First-principles data

When the (010) surface of ScPd [Cmcm] (9.8 Å film) is calculated with MS-PBEl, the work function Φ is 3.3 eV. We ran DFT-PBEsol on the tetragonal CaInAs(100) surface [P4/nmm, No. 129] (12.5-Å-thick slab) (remark: doubtful) and found that its work function Φ is 3.9 eV.